Crystal	Case	Functional	Remark	Al 2p3/2 core-level binding energy (CLBE, from the surface's pre-adsorption vacuum level, aligned to one measured peak) [eV]
pristine (0001) facet of α-phase Al2O3	surface Al atom (bonded to 3 O, and to Cl of the adsorbate; 0.5 Å above the adsorbate-free surface's top heavy atom; one of 2 alike) beside reacted SiCl2 (split into Si (on O) and 2 × Cl (on Al)), surface coverage 0.73 nm⁻²	r2SCAN ΔSCF on r2SCAN+rVV10 geometries	its lab check passed, but had no case like this; its calibration, in a metal, may not carry over; other products may be lower	78.36